1. Ga3TeSe2 in No. 8, biaxial ε∥ = -0.5%, (001) plane: PET-OMAD-S+D3(BJ) (machine-learned potential) (remark: without LO-TO splitting) top zone-centre optical mode 300 cm^-1
2. ScAl2N3 in No. 187, +0.75% [1-100] uniaxial strain: r²SCAN (remark: without LO-TO splitting) top zone-centre optical mode 803 cm^-1
3. CuInBi in P63mc: r²SCAN (remark: without LO-TO splitting) top zone-centre optical mode 151 cm^-1
4. MgAg4Zn2Ga in No. 123: HSE (remark: doubtful: it relaxed to a cell whose proportions differ from the given one's by over 8%; without LO-TO splitting) top zone-centre optical mode 239 cm^-1
5. ZrSiC2 in P63mc: PET-OMat-S (machine-learned potential) (remark: without LO-TO splitting) top zone-centre optical mode 809 cm^-1
6. CaSb2 (calcium diantimonide) in No. 63: PET-OMAD-S (machine-learned potential) (remark: without LO-TO splitting) top zone-centre optical mode 194 cm^-1
7. Ti2MoPt in Fm-3m: r²SCAN (remark: without LO-TO splitting) top zone-centre optical mode 268 cm^-1
8. Ta4GaC2As in No. 187: GGA-PBEsol (remark: without LO-TO splitting) top zone-centre optical mode 665 cm^-1
9. BeZnCd4S6 in No. 8: r²SCAN (remark: without LO-TO splitting) top zone-centre optical mode 485 cm^-1
10. CaAg2SnTe4 in No. 121: SevenNet-l3i5 (machine-learned potential) (remark: without LO-TO splitting) top zone-centre optical mode 181 cm^-1
11. NiPtAl2 in P4/mmm: PET-OMat-S (machine-learned potential) (remark: without LO-TO splitting) top zone-centre optical mode 331 cm^-1
12. Cu4Sn in No. 87, biaxial ε∥ = +1.6%, (001) plane: PET-MAD-S 1.6 (machine-learned potential) (remark: without LO-TO splitting) top zone-centre optical mode 188 cm^-1
13. BaCo2F6 in No. 162, [11-20] axis strained by +2.4%, remaining dimensions unchanged: HSE (remark: without LO-TO splitting) top zone-centre optical mode 428 cm^-1
14. Pt3Pd in Pm-3m: EAM (force field) (remark: without LO-TO splitting) top zone-centre optical mode 182 cm^-1
15. Sr2ZnO2Cl2 in No. 139: HISS (remark: without LO-TO splitting) top zone-centre optical mode 521 cm^-1
16. Rh2CuGe in Fm-3m: r²SCAN (remark: without LO-TO splitting) top zone-centre optical mode 228 cm^-1